Simulation summary

Within PET-OMAD-S (machine-learned potential), the (10-10) surface of Nb2GaN (niobium gallium nitride) (P6_3/mmc, No. 194) (10.8 Å film) is found to have a surface energy of 2.36 J/m².
Within PBEsol+SOC, the L12 Pt3In (111) surface (Pm-3m, No. 221) (4.6 Å film) (remark: doubtful: it includes the strain energy of another functional's geometry) is found to have a surface energy of 1.60 J/m².
Within PBEsol, the (001) surface of Ti2Pd5 intermetallic (C2/c, No. 15) (3.5 Å film) is found to have a surface energy of 2.07 J/m².
Within PBEsol, the (100) surface of Ca2MgRh2 intermetallic (P4/mbm, No. 127) (13.9 Å film) is found to have a surface energy of 1.18 J/m².
The (110) surface of LaTa2Fe3 (P4/mmm) (6.4 Å film) was studied in optPBE-vdW (remark: doubtful: it includes the strain energy of another functional's geometry), where its surface energy equals 1.81 J/m².
The (110) surface of Hf2PdCu intermetallic (P4/mmm, No. 123) (9.2 Å film) was studied in HSE06 (remark: doubtful: it includes the strain energy of another functional's geometry), where its surface energy equals 1.74 J/m².
The (11-20) surface of YCu3P2 (yttrium copper phosphide) (P-3m1, No. 164) (3.9 Å film) was studied in HSE06 (remark: doubtful: it includes the strain energy of another functional's geometry), where its surface energy equals 0.94 J/m².
The (010) surface of Cs2TiF4Cl2 (C2/m) (6.9 Å film) was studied in LDA (remark: doubtful: it includes the strain energy of another functional's geometry), where its surface energy equals 0.19 J/m².
The (11-20) surface of LaSF (P-6m2) (16.4 Å film) was studied in HSE06, where its surface energy equals 0.86 J/m².
Within rev-vdW-DF2, the (001) surface of TiW2 (I4/mmm) (9.5 Å film) (remark: doubtful: it includes the strain energy of another functional's geometry) is found to have a surface energy of 4.58 J/m².
The (110) surface of RhPdNiAl intermetallic (F-43m, No. 216) (8.4 Å film) was studied in HSE06 (remark: doubtful: it includes the strain energy of another functional's geometry), where its surface energy equals 1.24 J/m².
The (110) surface of Mn2FeGe (manganese iron germanide) (F-43m, No. 216) (8.0 Å film) was studied in PET-OMat-S (machine-learned potential), where its surface energy equals 1.93 J/m².
The (001) surface of BaCdO2 (barium cadmium oxide) (Pnma, No. 62) (11.9 Å film) was studied in optB88-vdW (remark: doubtful: it includes the strain energy of another functional's geometry), where its surface energy equals 1.19 J/m².
Within r2SCAN, the (100) surface of TaGeSb (P4/nmm) (9.3 Å film) is found to have a surface energy of 1.54 J/m².
Within r2SCAN, the (110) surface of TaNi4Al5 (P4/mmm) (4.0 Å film) is found to have a surface energy of 1.90 J/m².
Within PET-MAD-S 1.6 (machine-learned potential), the (010) surface of Pd2In intermetallic (Pnma, No. 62) (6.3 Å film) is found to have a surface energy of 1.36 J/m².
the Ca2BN2Cl (001) surface (Pnma, No. 62) (13.4 Å film) was studied in r2SCAN, where its surface energy equals 1.80 J/m².
Within PET-OMat-S (machine-learned potential), the (110) surface of CoNi3 intermetallic (P4/mmm, No. 123) (6.9 Å film) is found to have a surface energy of 2.49 J/m².
Within MACE-MPA-0 (machine-learned potential), the Mg2CdS2Se (010) surface (Cmc2_1, No. 36) (3.6 Å film) is found to have a surface energy of 0.32 J/m².
Within PBEsol, the (001) surface of Sc2TiMnSi2 (P-4m2) (7.0 Å film) is found to have a surface energy of 1.21 J/m².
The (110) surface of AuAlS2 (gold aluminum sulfide) (P2/c, No. 13) (6.3 Å film) was studied in r2SCAN+D4, where its surface energy equals 0.62 J/m².
The (110) surface of ScRu2Bi intermetallic (Fm-3m, No. 225) (4.5 Å film) was studied in HSE06 (remark: doubtful: it includes the strain energy of another functional's geometry), where its surface energy equals 1.64 J/m².
Within r2SCAN, the Zn2SiO4 (100) surface (I-42m, No. 121) (9.4 Å film) is found to have a surface energy of 1.02 J/m².
The (001) surface of CrAl8 intermetallic (I4/mmm, No. 139) (5.9 Å film) was studied in r2SCAN+rVV10, where its surface energy equals 1.41 J/m².